crystal & space group & system & functional & result \\
\hline
SnKI$_2$Br & Amm2 & - & DFT-r2SCAN & lattice parameter a 5.975 Å; b lattice parameter 12.56 Å; lattice constant c 12.33 Å; crystallographic density D$_x$ 3.528 g/cm^3; nearest-neighbor distance averaged over all atoms 3.045 Å; distance from bromine to the closest atom in its first coordination shell 2.801 Å \\
TiZrHf$_2$O$_8$ & Cmmm & -1.2% biaxial strain parallel to (010) & DFT-PBEsol & lattice parameter a 6.656 Å; b lattice parameter 6.774 Å; lattice constant c 6.228 Å; crystallographic density D$_x$ 7.382 g/cm^3; nearest-neighbor distance averaged over all atoms 2.003 Å; distance from zirconium to the closest atom in its first coordination shell 2.074 Å \\
Ge$_3$Sb$_2$Se$_3$Te$_3$ & C2/m & +2.4% biaxial strain parallel to (001) & DFT-PBEsol & lattice parameter a 13.36 Å; b lattice parameter 5.877 Å; lattice constant c 8.066 Å; crystallographic density D$_x$ 6.027 g/cm^3; nearest-neighbor distance averaged over all atoms 2.796 Å; distance from tellurium to the closest atom in its first coordination shell 2.875 Å \\
Nb$_2$WC$_3$ & P-3m1 & external pressure of 2.5 GPa & DFT-PBE & lattice parameter a 3.137 Å; lattice constant c 7.676 Å; crystallographic density D$_x$ 10.30 g/cm^3; nearest-neighbor distance averaged over all atoms 2.207 Å; distance from niobium to the closest atom in its first coordination shell 2.224 Å; maximum first-shell Nb–neighbour separation r$_{max}$ 2.239 Å \\